DFT results

DFT (r2SCAN) run on m-HfO2, Co in an interstitial position (Co_{i}), total magnetic moment 1 μB for q = +2 and 2 μB for q = +1 (remark: a lower electronic state was found; the host also self-traps holes; such values missed their lab check) finished: emission width at 0 K (hole capture at charge +1) = 0.56 eV